{"compound": "tetragonal CoNi2Al2(001) surface", "space_group": "I4/mmm", "system": "21.5 Å thick layer", "method": "MACE-MPA-0 (machine-learned potential)", "surface formation energy [J m⁻²]": 2.92}
{"compound": "orthorhombic V5InC2", "space_group": "Immm", "method": "LDA", "electronic DOS in a window of about ±0.4 eV centered on the Fermi energy [states/eV per atom]": 0.668}
{"compound": "CrCo5", "system": "slab cut parallel to the (100) plane, ~7 Å thick ({110} of the parent cubic lattice), outermost Co replaced by Fe", "method": "PBEsol", "remark": "doubtful", "net magnetic moment μ [μB per atom]": 1.17}
{"compound": "3R-MoS2", "space_group": "R3m", "system": "bismuth dopant on a molybdenum site, 1/12 substitution", "method": "r2SCAN+D3(BJ)", "a-axis length [angstrom]": 3.249, "cell length c [angstrom]": 18.27, "⟨d⟩ from the doped site to its 6 NNs [angstrom]": 2.664, "lattice volume change on a per-atom basis [%]": 3.806}
{"compound": "tetragonal BaZn2Sb2", "space_group": "I4/mmm", "system": "silicon dopant on an antimony site, 1/10 substitution", "method": "PBEsol", "substitutional energy [eV]": 0.70}
{"compound": "Ta3V8Au", "space_group": "P3m1", "system": "neutral Ta vacancy (next to 1 Au, 3 Ta and 12 V), 36-atom cell", "method": "HSE12s", "electronic DOS in a window of about ±0.4 eV centered on the Fermi energy [states/eV per atom]": 0.740}
{"compound": "rhombohedral Cr2MoVO6", "space_group": "R3", "system": "gold dopant on a chromium site (site 2 of 2), 1/8 substitution", "method": "PBEsol", "a-axis length [angstrom]": 4.884, "cell length c [angstrom]": 14.26, "⟨d⟩ from the doped site to its 6 NNs [angstrom]": 2.490, "lattice volume change on a per-atom basis [%]": 3.760}
{"compound": "α-RbN3", "space_group": "I4/mcm", "method": "PET-OMat-S (machine-learned potential)", "elastic tensor component C44 [GPa]": 7.68, "Poisson's ratio (Hill)": 0.268, "longitudinal wave speed cL in a polycrystal [km s⁻¹]": 3.449, "shear sound speed (polycrystalline) [km s⁻¹]": 1.943, "Debye characteristic temperature from elastic data [K]": 238.1}
{"compound": "trigonal LaAuAsH", "space_group": "P3m1", "method": "PET-OMat-S (machine-learned potential)", "shear modulus (VRH average) [GPa]": 37.95, "E_Hill [GPa]": 97.59, "elastic tensor component C11 [GPa]": 156.4, "elastic tensor component C12 [GPa]": 62.65, "elastic tensor component C13 [GPa]": 48.33, "elastic tensor component C33 [GPa]": 86.80}
{"compound": "monoclinic B4NP2As(010) surface", "space_group": "Cm", "system": "7.6 Å thick layer", "method": "TM", "E_vac − E_CBM [eV]": 4.47}
{"compound": "monoclinic ordered Mg0.75Zn0.25Cu2", "space_group": "Cm", "system": "neutral copper-site vacancy (site 2 of 6), cell size N_atoms = 36", "method": "r2SCAN", "electronic DOS in a window of about ±0.4 eV centered on the Fermi energy [states/eV per atom]": 0.342}
{"compound": "orthorhombic Sn2Se3", "space_group": "Pnma", "method": "PBEsol", "remark": "without LO-TO splitting", "maximum zone-center phonon frequency (no LO-TO splitting) [cm-1]": 214}
{"compound": "hexagonal MoCr2", "space_group": "P6_3/mmc", "system": "neutral antisite chromium on the molybdenum sublattice, 36-atom supercell, Cr-rich conditions", "method": "r2SCAN+rVV10", "defect formation energy [eV]": 1.26}
{"compound": "cubic Hf6In2N", "space_group": "Fm-3m", "system": "neutral hafnium-site vacancy, cell size N_atoms = 36", "method": "HSE12s", "electronic DOS in a window of about ±0.4 eV centered on the Fermi energy [states/eV per atom]": 0.626}
{"compound": "trigonal Ga6PSb5", "space_group": "P3m1", "system": "neutral antimony-site vacancy (site 1 of 5), 36-site supercell, all Δμ = 0 relative to the elemental phases", "method": "MACE-MPA-0+D3(BJ) (machine-learned potential)", "defect formation energy [eV]": 2.19}
{"compound": "monoclinic Sr2ZnPAs", "space_group": "P2_1/m", "method": "PBEsol", "remark": "without LO-TO splitting", "maximum zone-center phonon frequency (no LO-TO splitting) [cm-1]": 364}
{"compound": "hexagonal HfZr5N6", "space_group": "P-6m2", "system": "neutral nitrogen-site vacancy (site 1 of 3), cell size N_atoms = 48", "method": "r2SCAN+D3(BJ)-ATM", "electronic DOS in a window of about ±0.4 eV centered on the Fermi energy [states/eV per atom]": 0.274}
{"compound": "trigonal ordered LiBa0.5Ca0.5P(11-20) surface", "space_group": "P-3m1", "system": "4.4 Å thick layer", "method": "SCAN+rVV10", "E_vac − E_CBM [eV]": 2.19}
{"compound": "Zn3TlInSe6", "space_group": "R3", "method": "PBEsol", "elastic tensor component C33 [GPa]": 84.02, "elastic tensor component C44 [GPa]": 15.79, "maximum zone-centre vibrational frequency of the computational cell [cm-1]": 235.2, "excess enthalpy over a mechanical mixture of R3 Zn3In2Se6 and R3 Zn3Tl2Se6 [meV/atom]": 0.399, "Poisson's ratio (Hill)": 0.291, "longitudinal wave speed cL in a polycrystal [km s⁻¹]": 3.431}
{"compound": "triclinic CdGe2O5", "space_group": "P-1", "method": "HSEsol", "theoretical VBM–CBM gap [eV]": 3.49}
{"compound": "CaNbRh2", "system": "slab cut parallel to the (110) plane, approximately 9 Å thick, indexed in the ordered unit cell, with Sr on the outermost Ca sites", "method": "HSE06", "electronic DOS in a window of about ±0.2 eV centered on the Fermi energy [states/eV per atom]": 0.533}
{"compound": "rhombohedral Sn4SbP2(10-11) surface", "space_group": "R-3m", "system": "3.5 Å thick layer", "method": "PBEsol", "work function [eV]": 4.27}
{"compound": "tetragonal Pt3AuZn4", "space_group": "P4/mmm", "method": "r2SCAN+rVV10", "electronic DOS in a window of about ±0.4 eV centered on the Fermi energy [states/eV per atom]": 0.232}
{"compound": "Mg5In2Sn2", "system": "slab cut parallel to the (001) plane, approximately 12 Å thick, indexed in the ordered unit cell, with Cd on the outermost In sites", "method": "PBEsol", "remark": "doubtful", "electronic DOS in a window of about ±0.2 eV centered on the Fermi energy [states/eV per atom]": 0.328}
{"compound": "Li2RhO2F", "space_group": "P-3m1", "method": "GAM", "theoretical largest eigenvalue gap in the neighborhood of the Fermi level [eV]": 1.746, "theoretical occupied-unoccupied gap [eV]": 1.746}
{"compound": "Al3GaP3Sb", "space_group": "Amm2", "method": "PBEsol", "longitudinal wave speed cL in a polycrystal [km s⁻¹]": 6.203, "shear sound speed (polycrystalline) [km s⁻¹]": 3.487, "Debye characteristic temperature from elastic data [K]": 410.2}
{"compound": "rhombohedral HfTa2NbC4(11-20) surface", "space_group": "R3m", "system": "4.8 Å thick layer", "method": "r2SCAN", "theoretical VBM–CBM gap [eV]": 0.00}
{"compound": "BiTe2", "space_group": "C2/m", "system": "sheet, 1 layer", "method": "HSE06+D3(BJ)", "remark": "doubtful: it includes the strain energy of another functional's geometry", "formation energy [eV atom⁻¹]": 0.11}
{"compound": "KNaTeBr6", "space_group": "P312", "method": "PET-OMat-S (machine-learned potential)", "remark": "without LO-TO splitting", "maximum zone-center phonon frequency (no LO-TO splitting) [cm-1]": 191}
{"compound": "tetragonal CdSe(110) surface", "space_group": "P4_2/mnm", "system": "7.9 Å thick layer", "method": "PBEsol", "E_vac − E_CBM [eV]": 4.38, "experiment": "CdSe (hexagonal, P63mc): electron affinity 4.95 eV"}
{"compound": "rhombohedral RuNi3GeSi3", "space_group": "R3", "method": "SevenNet-l3i5 (machine-learned potential)", "volume [Å³ per atom]": 12.4}
{"compound": "triclinic La3Ga3Al", "space_group": "P-1", "system": "gadolinium dopant on a lanthanum site (next to 4 Al and 7 Ga), 1/12 substitution", "method": "PBEsol", "substitutional energy [eV]": -0.03}